Relaxed structures from a DFT study of interstitial Li at the perfect basal screw dislocation in AlN (P63mc)

They can include metastable forms and reference structures, such as a clean host or a free molecule. Learned potentials proposed many of the starting structures, and made any amorphous part.

The defect in the perfect supercell (Al288LiN288, charge +1), relaxed in r2SCAN:
577
Lattice="16.144 -14.9349 0 16.144 14.9349 0 0 0 12.4276" pbc="T T T"
N 17.935 -13.044 0.001
Al 14.349 -12.45 0.001
N 14.351 -10.556 0.001
N 19.729 -10.558 0.001
Al 12.557 -9.967 0.001
Al 17.936 -9.964 0.001
N 12.557 -8.069 0.001
N 17.936 -8.067 0.001
N 23.314 -8.073 0.001
Al 8.975 -7.484 0.001
Al 14.351 -7.477 0.001
Al 19.729 -7.478 0.001
N 8.974 -5.585 0.001
N 14.351 -5.579 0.001
N 19.73 -5.579 0.001
N 25.111 -5.586 0.001
Al 7.185 -4.998 0.001
Al 12.558 -4.99 0.001
Al 17.936 -4.989 0.001
Al 23.314 -4.994 0.001
N 7.172 -3.098 0.001
N 12.556 -3.091 0.001
N 17.937 -3.089 0.001
N 23.317 -3.095 0.001
N 28.681 -3.096 0.001
Al 3.582 -2.513 0.001
Al 8.969 -2.506 0.001
Al 14.349 -2.501 0.001
Al 19.73 -2.502 0.001
Al 25.108 -2.506 0.001
N 3.575 -0.617 0.001
N 8.964 -0.606 0.001
N 14.349 -0.6 0.001
N 19.732 -0.601 0.001
N 25.115 -0.607 0.001
N 30.489 -0.59 0.001
Al 1.796 0.003 0.001
Al 7.172 -0.017 0.001
Al 12.555 -0.015 0.001
Al 17.938 -0.013 0.001
Al 23.32 -0.017 0.001
Al 28.686 0 0.001
N 7.169 1.882 0.001
N 12.555 1.887 0.001
N 17.938 1.891 0.001
N 23.323 1.882 0.001
N 28.7 1.89 0.001
Al 3.587 2.481 0.001
Al 8.964 2.471 0.001
Al 14.348 2.475 0.001
Al 19.734 2.473 0.001
Al 25.116 2.473 0.001
N 8.963 4.372 0.001
N 14.348 4.381 0.001
N 19.734 4.378 0.001
N 25.118 4.372 0.001
Al 7.169 4.962 0.001
Al 12.55 4.958 0.001
Al 17.942 4.96 0.001
Al 23.325 4.958 0.001
N 12.555 6.865 0.001
N 17.946 6.874 0.001
N 23.324 6.859 0.001
Al 8.962 7.448 0.001
Al 14.345 7.439 0.001
Al 19.761 7.416 0.001
N 19.791 9.321 0.001
N 14.369 9.362 0
Al 18.042 9.849 0
Al 12.548 9.938 0.001
Li 16.145 11.033 0
N 17.903 11.806 0.001
Al 14.281 12.478 0.001
N 17.03 9.363 1.535
N 15.264 11.806 1.524
N 15.247 -13.044 1.554
Al 17.041 -12.45 1.556
N 11.663 -10.56 1.555
N 17.04 -10.556 1.554
Al 15.247 -9.964 1.555
Al 20.625 -9.968 1.554
N 9.869 -8.073 1.555
N 15.247 -8.067 1.554
N 20.625 -8.07 1.554
Al 11.662 -7.48 1.555
Al 17.04 -7.477 1.554
Al 22.417 -7.482 1.554
N 6.292 -5.589 1.558
N 11.662 -5.581 1.554
N 17.04 -5.578 1.554
N 22.42 -5.583 1.554
Al 9.87 -4.994 1.555
Al 15.247 -4.989 1.554
Al 20.625 -4.991 1.554
Al 26.002 -4.999 1.554
N 4.476 -3.102 1.552
N 9.864 -3.094 1.554
N 15.246 -3.089 1.554
N 20.627 -3.091 1.554
N 26.005 -3.099 1.556
Al 6.279 -2.507 1.553
Al 11.659 -2.503 1.554
Al 17.04 -2.5 1.554
Al 22.42 -2.504 1.554
Al 27.788 -2.505 1.56
N 0.898 -0.59 1.559
N 6.272 -0.609 1.553
N 11.657 -0.603 1.554
N 17.04 -0.599 1.554
N 22.424 -0.604 1.554
N 27.804 -0.608 1.554
Al 4.482 -0.016 1.554
Al 9.863 -0.017 1.554
Al 15.246 -0.013 1.554
Al 20.629 -0.015 1.554
Al 26.007 -0.015 1.555
Al 31.389 0.002 1.558
N 4.478 1.881 1.553
N 9.861 1.883 1.554
N 15.246 1.89 1.554
N 20.631 1.887 1.554
N 26.013 1.883 1.555
Al 6.274 2.473 1.554
Al 11.654 2.47 1.554
Al 17.041 2.475 1.554
Al 22.427 2.47 1.555
Al 27.804 2.478 1.557
N 6.273 4.372 1.554
N 11.654 4.372 1.553
N 17.04 4.382 1.553
N 22.428 4.37 1.555
Al 9.858 4.959 1.554
Al 15.244 4.959 1.556
Al 20.637 4.952 1.558
Al 26.013 4.963 1.555
N 9.861 6.86 1.554
N 15.243 6.873 1.559
N 20.639 6.853 1.561
Al 11.651 7.444 1.556
Al 17.042 7.439 1.556
Al 22.434 7.444 1.557
N 11.661 9.347 1.554
Al 15.194 9.849 1.641
Al 20.655 9.933 1.567
Al 17.075 12.478 1.612
N 17.936 -13.044 3.109
Al 14.35 -12.453 3.11
N 14.351 -10.558 3.108
N 19.729 -10.559 3.107
Al 12.558 -9.967 3.109
Al 17.936 -9.966 3.109
N 12.558 -8.07 3.108
N 17.936 -8.068 3.108
N 23.313 -8.074 3.107
Al 8.975 -7.485 3.109
Al 14.351 -7.477 3.108
Al 19.729 -7.479 3.108
N 8.974 -5.585 3.109
N 14.351 -5.579 3.108
N 19.73 -5.58 3.107
N 25.109 -5.586 3.107
Al 7.184 -4.997 3.112
Al 12.558 -4.991 3.108
Al 17.936 -4.989 3.108
Al 23.314 -4.995 3.108
N 7.173 -3.097 3.107
N 12.556 -3.091 3.107
N 17.937 -3.089 3.108
N 23.317 -3.095 3.108
N 28.705 -3.103 3.103
Al 3.6 -2.505 3.116
Al 8.969 -2.506 3.107
Al 14.349 -2.501 3.107
Al 19.73 -2.502 3.108
Al 25.108 -2.507 3.11
N 3.585 -0.608 3.108
N 8.964 -0.606 3.107
N 14.348 -0.6 3.107
N 19.732 -0.602 3.108
N 25.115 -0.608 3.108
N 30.5 -0.618 3.1
Al 1.8 0.001 3.119
Al 7.172 -0.017 3.107
Al 12.554 -0.015 3.107
Al 17.938 -0.014 3.107
Al 23.32 -0.017 3.109
Al 28.701 -0.016 3.108
N 7.169 1.882 3.107
N 12.553 1.887 3.107
N 17.938 1.888 3.107
N 23.323 1.882 3.109
N 28.704 1.881 3.107
Al 3.588 2.479 3.108
Al 8.964 2.471 3.107
Al 14.347 2.472 3.108
Al 19.733 2.471 3.109
Al 25.116 2.472 3.109
N 8.963 4.371 3.107
N 14.346 4.377 3.108
N 19.733 4.373 3.109
N 25.118 4.371 3.108
Al 7.169 4.961 3.108
Al 12.546 4.951 3.109
Al 17.94 4.958 3.109
Al 23.325 4.958 3.109
N 12.544 6.852 3.11
N 17.938 6.865 3.106
N 23.325 6.859 3.11
Al 8.961 7.448 3.108
Al 14.334 7.415 3.128
Al 19.738 7.443 3.109
N 19.73 9.347 3.104
Al 12.53 9.933 3.12
Al 17.941 9.937 3.111
N 17.947 11.838 3.123
Al 14.352 12.421 3.102
N 14.318 9.32 3.154
N 15.247 -13.054 4.66
Al 17.039 -12.454 4.663
N 11.663 -10.563 4.661
N 17.039 -10.559 4.662
Al 15.247 -9.966 4.662
Al 20.625 -9.969 4.662
N 9.87 -8.074 4.662
N 15.247 -8.068 4.662
N 20.624 -8.071 4.661
Al 11.663 -7.481 4.662
Al 17.04 -7.477 4.661
Al 22.416 -7.483 4.661
N 6.28 -5.587 4.661
N 11.662 -5.581 4.662
N 17.04 -5.578 4.661
N 22.418 -5.583 4.661
Al 9.87 -4.994 4.662
Al 15.247 -4.989 4.661
Al 20.625 -4.991 4.661
Al 25.997 -4.998 4.664
N 4.487 -3.1 4.663
N 9.865 -3.094 4.661
N 15.246 -3.089 4.661
N 20.627 -3.092 4.661
N 26.011 -3.098 4.66
Al 6.283 -2.507 4.662
Al 11.659 -2.504 4.661
Al 17.04 -2.501 4.661
Al 22.42 -2.505 4.662
Al 27.803 -2.508 4.662
N 0.897 -0.608 4.661
N 6.275 -0.608 4.661
N 11.657 -0.604 4.66
N 17.04 -0.6 4.661
N 22.424 -0.605 4.662
N 27.808 -0.611 4.66
Al 4.486 -0.014 4.663
Al 9.863 -0.017 4.661
Al 15.246 -0.015 4.661
Al 20.629 -0.016 4.662
Al 26.011 -0.017 4.661
Al 31.391 -0.016 4.661
N 4.48 1.883 4.661
N 9.86 1.882 4.661
N 15.246 1.887 4.66
N 20.631 1.885 4.661
N 26.014 1.881 4.661
Al 6.275 2.473 4.661
Al 11.654 2.468 4.662
Al 17.041 2.47 4.661
Al 22.425 2.471 4.662
Al 27.806 2.474 4.662
N 6.273 4.372 4.661
N 11.652 4.369 4.662
N 17.042 4.373 4.661
N 22.425 4.371 4.661
Al 15.246 4.95 4.665
Al 9.857 4.957 4.662
Al 20.633 4.958 4.662
Al 26.014 4.962 4.662
N 9.857 6.858 4.662
N 15.248 6.851 4.667
N 20.631 6.86 4.662
Al 11.646 7.442 4.665
Al 17.041 7.441 4.663
Al 22.428 7.447 4.662
N 11.646 9.344 4.667
N 17.037 9.346 4.657
Al 15.245 9.932 4.68
Al 20.633 9.934 4.663
N 15.249 11.831 4.656
Al 17.043 12.43 4.672
N 17.935 -13.051 6.215
Al 14.35 -12.46 6.215
N 14.352 -10.562 6.215
N 19.728 -10.561 6.215
Al 12.559 -9.97 6.215
Al 17.936 -9.966 6.215
N 12.559 -8.071 6.215
N 17.936 -8.069 6.215
N 23.312 -8.074 6.215
Al 8.973 -7.485 6.215
Al 14.351 -7.478 6.215
Al 19.729 -7.479 6.215
N 8.971 -5.585 6.215
N 14.351 -5.579 6.215
N 19.73 -5.58 6.215
N 25.104 -5.587 6.215
Al 7.179 -4.998 6.215
Al 12.558 -4.99 6.215
Al 17.936 -4.989 6.215
Al 23.311 -4.994 6.215
N 7.176 -3.098 6.215
N 12.556 -3.091 6.215
N 17.937 -3.09 6.215
N 23.319 -3.095 6.215
N 28.702 -3.102 6.215
Al 3.592 -2.507 6.215
Al 8.97 -2.506 6.215
Al 14.35 -2.502 6.215
Al 19.73 -2.503 6.215
Al 25.112 -2.506 6.215
N 3.585 -0.609 6.215
N 8.966 -0.606 6.215
N 14.349 -0.601 6.215
N 19.732 -0.603 6.215
N 25.116 -0.608 6.215
N 30.496 -0.612 6.215
Al 1.795 -0.012 6.215
Al 7.174 -0.017 6.215
Al 12.554 -0.017 6.215
Al 17.938 -0.015 6.215
Al 23.321 -0.017 6.215
Al 28.701 -0.017 6.215
N 7.17 1.882 6.215
N 12.552 1.883 6.215
N 17.939 1.886 6.215
N 23.323 1.883 6.215
N 28.703 1.88 6.215
Al 3.586 2.477 6.215
Al 8.964 2.47 6.215
Al 14.346 2.467 6.215
Al 19.734 2.471 6.215
Al 25.116 2.472 6.215
N 8.962 4.37 6.215
N 14.345 4.368 6.215
N 19.734 4.373 6.215
N 25.117 4.371 6.215
Al 7.169 4.961 6.215
Al 12.55 4.954 6.215
Al 17.941 4.957 6.215
Al 23.324 4.959 6.215
N 12.551 6.856 6.215
N 17.939 6.86 6.215
N 23.323 6.86 6.215
Al 8.959 7.448 6.215
Al 14.344 7.438 6.215
Al 19.735 7.445 6.215
N 14.342 9.341 6.214
N 19.731 9.346 6.214
Al 12.546 9.932 6.215
Al 17.941 9.932 6.214
N 17.939 11.832 6.214
Al 14.347 12.427 6.214
Al 15.244 9.932 7.749
N 15.247 -13.054 7.769
Al 17.039 -12.454 7.766
N 11.663 -10.563 7.768
N 17.039 -10.559 7.768
Al 15.247 -9.966 7.767
Al 20.625 -9.969 7.768
N 9.87 -8.074 7.767
N 15.247 -8.068 7.768
N 20.624 -8.071 7.768
Al 11.663 -7.481 7.767
Al 17.04 -7.477 7.768
Al 22.416 -7.483 7.768
N 6.28 -5.587 7.768
N 11.662 -5.581 7.768
N 17.04 -5.578 7.768
N 22.418 -5.583 7.769
Al 9.87 -4.994 7.767
Al 15.247 -4.989 7.768
Al 20.625 -4.991 7.768
Al 25.997 -4.998 7.766
N 4.487 -3.1 7.766
N 9.865 -3.094 7.768
N 15.246 -3.089 7.768
N 20.627 -3.092 7.768
N 26.011 -3.098 7.769
Al 6.283 -2.507 7.766
Al 11.659 -2.504 7.768
Al 17.04 -2.501 7.768
Al 22.42 -2.505 7.768
Al 27.803 -2.508 7.767
N 0.897 -0.608 7.768
N 6.275 -0.608 7.768
N 11.657 -0.604 7.769
N 17.04 -0.6 7.769
N 22.424 -0.605 7.768
N 27.808 -0.611 7.769
Al 4.486 -0.014 7.766
Al 9.863 -0.018 7.769
Al 15.246 -0.015 7.769
Al 20.629 -0.016 7.768
Al 26.011 -0.017 7.768
Al 31.391 -0.016 7.768
N 4.48 1.883 7.768
N 9.86 1.882 7.769
N 15.246 1.887 7.769
N 20.631 1.885 7.768
N 26.014 1.881 7.768
Al 6.275 2.473 7.768
Al 11.654 2.468 7.768
Al 17.041 2.47 7.768
Al 22.425 2.471 7.768
Al 27.806 2.474 7.768
N 6.273 4.372 7.768
N 11.652 4.369 7.767
N 17.042 4.373 7.768
N 22.425 4.371 7.768
Al 15.246 4.95 7.764
Al 9.857 4.957 7.768
Al 20.633 4.958 7.767
Al 26.014 4.962 7.768
N 9.857 6.858 7.767
N 15.248 6.851 7.762
N 20.631 6.86 7.768
Al 11.646 7.442 7.765
Al 17.041 7.441 7.766
Al 22.428 7.447 7.767
N 11.646 9.344 7.762
N 17.037 9.346 7.771
Al 20.633 9.934 7.766
N 15.249 11.831 7.773
Al 17.043 12.43 7.757
N 17.936 -13.044 9.32
Al 14.35 -12.453 9.32
N 14.351 -10.558 9.321
N 19.729 -10.559 9.322
Al 12.558 -9.967 9.321
Al 17.936 -9.966 9.321
N 12.558 -8.07 9.321
N 17.936 -8.068 9.321
N 23.313 -8.074 9.322
Al 8.975 -7.485 9.32
Al 14.351 -7.477 9.321
Al 19.729 -7.479 9.322
N 8.974 -5.585 9.32
N 14.351 -5.579 9.321
N 19.73 -5.58 9.322
N 25.109 -5.586 9.322
Al 7.185 -4.997 9.317
Al 12.558 -4.991 9.321
Al 17.936 -4.989 9.322
Al 23.314 -4.995 9.322
N 7.173 -3.097 9.322
N 12.556 -3.091 9.322
N 17.937 -3.089 9.322
N 23.317 -3.095 9.321
N 28.705 -3.103 9.326
Al 3.6 -2.505 9.313
Al 8.969 -2.506 9.322
Al 14.349 -2.501 9.322
Al 19.73 -2.502 9.322
Al 25.108 -2.507 9.319
N 3.585 -0.608 9.321
N 8.964 -0.606 9.322
N 14.348 -0.6 9.322
N 19.732 -0.602 9.322
N 25.115 -0.608 9.321
N 30.5 -0.618 9.329
Al 1.8 0.001 9.31
Al 7.172 -0.017 9.322
Al 12.554 -0.015 9.322
Al 17.938 -0.014 9.322
Al 23.32 -0.017 9.321
Al 28.701 -0.016 9.322
N 7.169 1.882 9.322
N 12.553 1.887 9.322
N 17.938 1.888 9.323
N 23.323 1.883 9.321
N 28.704 1.881 9.322
Al 3.588 2.479 9.321
Al 8.964 2.471 9.322
Al 14.347 2.472 9.322
Al 19.733 2.471 9.321
Al 25.116 2.472 9.321
N 8.963 4.371 9.322
N 14.346 4.377 9.322
N 19.733 4.373 9.32
N 25.118 4.371 9.321
Al 7.169 4.961 9.322
Al 12.546 4.951 9.32
Al 17.94 4.958 9.32
Al 23.325 4.958 9.32
N 12.544 6.852 9.319
N 17.938 6.865 9.323
N 23.325 6.859 9.319
Al 8.961 7.448 9.321
Al 14.334 7.415 9.301
Al 19.738 7.443 9.32
N 14.318 9.32 9.274
N 19.731 9.347 9.325
Al 12.53 9.933 9.309
Al 17.941 9.937 9.318
N 17.947 11.838 9.306
Al 14.352 12.421 9.327
Al 15.194 9.849 10.787
Al 17.075 12.478 10.817
N 15.247 -13.044 10.875
Al 17.041 -12.45 10.873
N 11.663 -10.56 10.874
N 17.04 -10.556 10.875
Al 15.247 -9.964 10.874
Al 20.625 -9.968 10.875
N 9.869 -8.073 10.874
N 15.247 -8.067 10.875
N 20.625 -8.07 10.875
Al 11.662 -7.48 10.875
Al 17.04 -7.477 10.875
Al 22.417 -7.482 10.875
N 6.292 -5.589 10.871
N 11.662 -5.581 10.875
N 17.04 -5.578 10.875
N 22.42 -5.583 10.875
Al 9.87 -4.994 10.874
Al 15.247 -4.989 10.875
Al 20.625 -4.991 10.875
Al 26.002 -4.999 10.875
N 4.476 -3.102 10.877
N 9.864 -3.094 10.875
N 15.246 -3.089 10.875
N 20.627 -3.091 10.875
N 26.005 -3.099 10.873
Al 6.279 -2.507 10.876
Al 11.659 -2.503 10.875
Al 17.04 -2.501 10.875
Al 22.42 -2.504 10.875
Al 27.788 -2.505 10.869
N 0.898 -0.59 10.87
N 6.272 -0.609 10.876
N 11.657 -0.603 10.875
N 17.04 -0.599 10.876
N 22.424 -0.604 10.875
N 27.804 -0.608 10.875
Al 4.482 -0.016 10.875
Al 9.863 -0.017 10.875
Al 15.246 -0.013 10.875
Al 20.629 -0.015 10.875
Al 26.007 -0.015 10.874
Al 31.389 0.002 10.872
N 4.478 1.881 10.876
N 9.861 1.883 10.876
N 15.246 1.89 10.876
N 20.631 1.887 10.875
N 26.013 1.883 10.875
Al 6.274 2.473 10.875
Al 11.654 2.47 10.876
Al 17.041 2.475 10.875
Al 22.427 2.47 10.875
Al 27.804 2.478 10.873
N 6.273 4.372 10.875
N 11.654 4.372 10.877
N 17.04 4.381 10.876
N 22.428 4.37 10.874
Al 9.858 4.959 10.875
Al 15.244 4.959 10.873
Al 20.637 4.952 10.871
Al 26.013 4.963 10.874
N 9.861 6.86 10.875
N 15.243 6.873 10.87
N 20.639 6.853 10.868
Al 11.651 7.444 10.873
Al 17.042 7.439 10.873
Al 22.434 7.444 10.872
N 11.661 9.347 10.875
N 17.03 9.362 10.893
Al 20.655 9.933 10.862
N 15.264 11.806 10.904
